BaCa2Ni3Sn3Ge6 (Fmm2)
functional: r²SCAN
Ca–neighbour distance averaged over the 17 closest atoms: 3.414 Å